Calculated properties

Crystal & Space group & Case & Functional & Remark & Result \\
\hline
Rh(C2H4)(acac)/Rh(211) adsorption system & - & acac: acetylacetonate & rev-vdW-DF2 & - & longest C-O bond length within the adsorbate 1.35 Å \\
the reaction CH3CCHC(CH3)O* → CH3CCHCCH3* + O* on Al-terminated RuAl(100) & - & - & harmonic transition-state theory on r2SCAN+rVV10//rev-vdW-DF2 & the same calculation in rev-vdW-DF2 missed its lab check on barriers & log10 of the forward rate constant in s⁻¹ (200 °C) 7.6; log10 of the forward rate constant in s⁻¹ (300 °C) 8.6; log10 of the forward rate constant in s⁻¹ (400 °C) 9.3; log10 of the backward rate constant in s⁻¹ (300 °C, per site at unit coverages) 4.7 \\
SiH3SiHSiH3(ads) on CoSi2(111) (Si-term., 6.3 CH2CHCH2/nm² preadsorbed) & - & supercell area of 1.12 nm² & optB88-vdW//rev-vdW-DF2 & the same calculation in rev-vdW-DF2 missed its lab check on clean surfaces; the surface itself rearranges; an adsorbed state may be short-lived; a bond is so stretched that an adsorbate may be little more than its pieces; the search may have missed a lower arrangement of the layer; it binds differently on the clean surface & change in adsorption energy from the clean surface (positive if weaker) 2.19 eV \\
silicon monovacancy near the interface of HfO2 with the (001) face of silicon & - & 3.1 Å inside the Si from Si/HfO2 interface 1 (top (001) face of Si), site with 4 bonds to Si & HSE & one site in one model; includes a wider rearrangement of the stack; the carrier is trapped on other atoms nearby; not converged with the cell's size; this method missed its lab check; includes rebonding & vertical level above valence band of Si (charge +1 to +2) -0.02 eV; relaxation energy after the vertical transition (charge +1 to +2) 0.73 eV; mass-weighted displacement ΔQ between the charge states (+2/+1) 4.9 amu^½ Å \\
gas-phase reaction AsBr3 + NH3 → AsBr2(NH2) + HBr & - & - & CCSD(T)//PBE0-D3(BJ) & not checked against measurements; the saddle lies below the separated products; the barrier from the reactants' complex may be much higher & activation enthalpy at 298 K (one step, from separated reactants) 36.9 kJ/mol \\
β-Si3N4 & - & In(Si), q = -3, In displaced from the lattice site on relaxation, similar to a vacancy–interstitial complex & HSE & its small supercell probably lowers the symmetry & on-site force constant of In (softest direction) 7.1 eV/Å²; on-site force constant of In (intermediate direction) 9.0 eV/Å²; on-site force constant of In (stiffest direction) 18.8 eV/Å² \\
hydroxylated wurtzite ZnO(0001) with 5.6 bridging OH/nm² & - & reaction O-H* + GaMe3 → O-GaMe2* + CH4 (first ligand exchange), 1.08 nm² supercell & r2SCAN+rVV10 & a more strongly bound state lies off this path; the polar slab has an unscreened field & zero-point correction to the activation barrier (from the adsorbed state) -0.09 eV; zero-point correction to the adsorption energy before reaction 0.04 eV \\
otherwise clean Si(001)-2×1 & - & band of the Si-Si stretch of SiH2 bonded to two Si (mixed with the motion of the slab's own bonds; the higher in wavenumber of 2 such; one mode per cell) at the reacting site before the step SiH2* → Si* + H2(g) (bridging the two atoms of one dimer (Si and Si)), 2.4 nm² cell & GGA-PBEsol & not checked against measurements; rough, from few k-points & infrared intensity (per cell, summed over both in-plane directions) 3.8 km/mol \\
AlN(0001), with NH2 on three in four of the top Al atoms and NH3 on the rest & - & surface N atom (bonded to 3 H and Al; donating 2 H bonds to F, donating 2 H bonds to N; level with the adsorbate-free surface's top heavy atom) beside reacted hexafluorobutadiene (split into C4HF5 (with H from the slab, on N) and F (with no bond to the surface)), coverage 1.00 per nm² & r2SCAN+rVV10 & the slab has an unscreened polarization field; other products may be lower & shortest bond length N-H 1.01 Å; longest bond length N-H 1.13 Å; bond length N-Al 1.89 Å; shortest hydrogen-bond length from H to its acceptor (donated to N) 2.01 Å; shortest hydrogen-bond length from H to its acceptor (donated to F) 1.31 Å \\
the aqueous conversion of [LaF2(H2O)6]⁺ (dodecahedral, singlet) to [LaF2(H2O)4]⁺ (octahedral, singlet) & - & balanced by liquid water & PBE0-D3(BJ)/SMD//B3LYP-D4 with no outer waters & not checked against measurements & standard Gibbs energy change at 25 °C 0.8 kJ/mol \\
interstitial C at the 52.2° Σ75 asymmetric GB in bcc Mo with (3 -4 0)/(2 -11 10) planes & - & 140 sites prescreened with a machine-learned potential, this one at rank 133 from the most stable, 0.67 solute atoms per square nanometre & RPBE & not checked against measurements & segregation energy from its most stable site in bulk Mo (negative if bound) 0.00 eV \\
the gas-phase reaction MoOF4 + SiH(OSiH3)3 → MoO(Si(OSiH3)3)F3 + HF & - & second reactant: a molecular model of a hydride; surface modeled: silica & ωB97X-D3(BJ) & - & Mo-Si distance (new bond in the first product) 2.54 Å; Mo-Si Mayer bond order (new bond in the first product) 0.81; Hirshfeld charge on the Mo in the first product 0.91 e; H-F distance (new bond in the second product) 0.93 Å; H-F Mayer bond order (new bond in the second product) 0.97 \\
gaseous ZnMeCl & - & name: chloro(methyl)zinc & ωB97M-V without VV10//ωB97X-D3(BJ) & not checked against measurements & mean static electronic polarizability 7.78 Å³ \\
the gas-phase dissociation SeHF⁺ → SeF⁺ + H & - & - & ωB97M-V//ωB97X-D3(BJ) & not checked against measurements & dissociation energy at 0 K 3.01 eV \\
non-crystalline In–Ga–Zn oxide with [In]:[Ga]:[Zn] = 5:1:3 & - & Ga atom (bonded to 4 O at 1.82 to 1.90 Å), defect-free, melt-quenched sample 2 & HSE06 on r2SCAN geometries & such values missed their lab check; a learned potential made the glass & quadrupole coupling C_Q of ⁷¹Ga 17.3 MHz \\
one In atom on free-standing pristine monolayer GaS & - & where it lands, in a periodic sheet of 64 atoms & r2SCAN+rVV10 & - & highest filled level relative to the vacuum (on the atom's side) -3.68 eV; lowest empty level relative to the vacuum (on the atom's side) -3.35 eV \\
amorphous HfO2 with 6.7 OH per nm² & - & reaction Hf(NMe2)4 → HfC8H24N4(H)* (in which the surface's O-H bond parts, with what it took from the surface in brackets; Hf(NMe2)4 = tetrakis(dimethylamido)hafnium) at a full inhibitor layer of butanethiol (bound by BuSH + OH* → C4H9S* + H2O; 3.3 per nm²), 1.19 nm² cell, gas at 10 Pa & transition-state theory on rev-vdW-DF2//r2SCAN+rVV10 & not checked against measurements; one patch of a glass that a learned potential made; the product can fall back, so it assumes a further step that takes 1 s; with estimated vibrations & log10 of the net rate per site in s⁻¹, ignoring competing reactions (150 °C) -6.0; log10 of the net rate per site in s⁻¹, ignoring competing reactions (250 °C) -8.8; log10 of the net rate per site in s⁻¹, ignoring competing reactions (350 °C) -10.8 \\
melt-quenched amorphous InGaZnO4 (quench rate 270 K/ps) & - & O atom (bonded to 1 In and 2 Ga; 3.22 Å from the defect) (the higher in shift of 2 such) at interstitial H (charge -1; as H on metal; nearest metals Zn at 1.7 Å, In at 1.9 Å, Ga at 2.9 Å, In at 3.1 Å and Ga at 3.5 Å) & r²SCAN & not checked against measurements; a learned potential made the glass; usually not the lowest form at this charge; includes a lasting rearrangement of the glass; without the cell's charged background, about 0.2 eV higher per unit of positive charge; with the core hole its sign may differ & initial-state O 1s binding-energy shift (relative to its element's mean in the defect-free film) 0.31 eV; initial-state O 1s binding-energy shift (relative to the same atom without the defect) 0.03 eV \\
head-to-tail 90° (011) wall in oIII-phase (Pca21) Hf0.75Zr0.25O2 & - & a twin that exchanges b and c, by the operation (a,c,b), cations ordered with one Zr in each 12-atom cell & HSE06 on r2SCAN+rVV10 geometries & not checked against measurements & wall energy 299.3 mJ/m²; barrier for the whole wall to move one step (with oxygen staying in its cation tetrahedron) 10.2 mJ/m² \\
LiNbO3 & R3c & structure type LiNbO3, equal biaxial tensile strain parallel to (10-10), stress-free along the normal & r²SCAN & - & in-plane normal stress (along [-12-10], at the highest stress, positive in tension) 8.30 GPa; in-plane normal stress (perpendicular to [-12-10] in the plane, at the highest stress, positive in tension) 12.1 GPa \\
Ru(0001), with a quarter layer of O in hcp hollows (2×2) & - & reaction Ru(EtCp)2 → Ru(EtCp)* + EtCp* (dissociative adsorption), 1.01 nm² cell & RPBE//r2SCAN+rVV10 & r2SCAN+rVV10 missed its lab check on barriers & activation barrier (from the adsorbed state) 1.70 eV; transition-state energy (relative to the separated reactants) 2.21 eV; reverse barrier 0.30 eV; overall barrier (largest rise from any state to a later one) 2.21 eV \\
antipolar orthorhombic (Pbca) ZrO2 with Ti on 6.25% of the cation sites & - & clamped to the polar phase's (111) plane at -3% biaxial strain, in its own lowest orientation, one quasi-random Zr30Ti2O64 cell & r2SCAN+rVV10 & - & volume per cation site 32.27 Å³; mean in-plane stress (positive if tensile) -11.8 GPa \\
the gas-phase dissociation InMe2(NMe3) → InMe2 + NMe3 & - & - & PBE0-D3(BJ)//ωB97X-D3(BJ) & not checked against measurements & bond dissociation energy at 0 K 0.63 eV \\
α-quartz SiO2 & P3221 & (Ge(Si) + N(O)) complex, charge 0, spin 1/2, about C1 symmetry, nucleus: O with 2 Si at 1.60 to 1.61 Å, 2.66 Å from the atom with the most spin & HSE & - & principal ¹⁷O hyperfine value (smallest in size) -1.78 MHz; principal ¹⁷O hyperfine value (middle in size) -2.27 MHz; principal ¹⁷O hyperfine value (largest in size) -6.04 MHz; core-polarization part of the isotropic ¹⁷O hyperfine coupling 0.74 MHz \\
reaction Ni(acac)* → Ni* + acac* on Si-terminated NiSi2(111) & - & acac: acetylacetonate & RPBE//rev-vdW-DF2 & this method puts whole depositions too far uphill & reaction energy (each species adsorbed separately) -0.02 eV \\
ScNi2In & Fm-3m & - & r2SCAN + Boltzmann transport & this method missed its lab check & phonon-limited resistivity at 295 K 14.7 μΩ cm; phonon-limited resistivity at 373 K 18.8 μΩ cm; phonon-limited resistivity at 673 K 34.3 μΩ cm \\
single gas-phase pair of neutral Li and As atoms & - & lowest-energy electronic solution found, head-on encounter, energy as E_CM & scalar-relativistic PBE0 & not checked against measurements & distance of closest approach (at 1000 eV) 0.275 Å; distance of closest approach (at 3000 eV) 0.1635 Å \\
the gas-phase dissociative ionization e⁻ + Ir(OH)2 → Ir(OH) + OH⁺ + 2 e⁻ & - & - & CCSD(T)//ωB97X-D3(BJ) & not checked against measurements; a ground state's spin is unsure & thermochemical threshold energy at 0 K 16.94 eV \\
C2* decomposition to 2 C* over NbSi2(10-12) with Si termination & - & - & RPBE//rev-vdW-DF2 & not checked against measurements & reaction energy (each species adsorbed separately) 0.44 eV \\
cleavage of CHCC* into CH* and C2* on IrSi(011) terminated by Si (axis convention b < a < c) & - & - & harmonic transition-state theory on rev-vdW-DF2 & this method missed its lab check on barriers & log10 of the forward rate constant in s⁻¹ (200 °C) -2.9; log10 of the forward rate constant in s⁻¹ (300 °C) -0.1; log10 of the forward rate constant in s⁻¹ (400 °C) 1.8; log10 of the backward rate constant in s⁻¹ (300 °C, per site at unit coverages) 7.9 \\
layered hexagonal (held flat) GaN with Y on 8.33% of the cation sites & - & clamped to the wurtzite phase's (0001) plane at -3% biaxial strain, one quasi-random Ga44Y4N48 cell & r²SCAN & not checked against measurements & lattice constant a 3.142 Å; lattice constant c 6.070 Å \\
silicon impurity at the CSL Σ3 (112)[1-10] symmetric tilt boundary in face-centred cubic copper & - & area per solute atom of 0.63 nm² & r²SCAN & only its sign was checked against measurements & Rice-Wang change in the work of separation per solute atom (negative if embrittling) (solute left where the cleavage finds it) -0.25 eV; change in the work of separation per area (solute left where the cleavage finds it) -0.06 J/m² \\